DFT results

Compound & Symmetry & Method & Remark & Electron effective mass [m0] \\
\hline
InSc3Zn2O8 & No. 166 & TASK & - & 0.43 \\
Rb2AsPS4 & No. 1 & optPBE-vdW & - & 1.17 \\
LiNaGeF6 & No. 149 & r²SCAN & - & 0.70 \\
Ag4KCsRb2Se4 & No. 12 & r²SCAN & - & 0.10 \\
Hg3BeS4 & No. 121 & rVV10 & doubtful: the gap is so narrow that the bands may be inverted & 0.04 \\
Mg4Sb2O & No. 139 & MS-PBEl & - & 0.24 \\
AuS2Cl & No. 20 & r²SCAN+D4 & - & 1.05 \\
Al2GaInP3Sb & No. 8 & LDA & - & 0.23 \\
Mg3K2GeP4 & No. 21 & r²SCAN & - & 0.42 \\
K2H2S & No. 15 & SCAN+rVV10 & - & 0.73 \\
Tl2CaBr4 & No. 12 & GGA-PBEsol & - & 0.51 \\
In2Ga3As4P & Cm & r²SCAN & - & 0.04 \\
Na2HPS4 & No. 8 & r²SCAN & - & 0.94 \\
HgKF & No. 129 & GGA-PBEsol & - & 0.35 \\
CaIn2O4 & Cmcm & GGA-PBEsol & - & 0.24 \\
Na2RbH2F & No. 139 & optB88-vdW & doubtful & 0.59 \\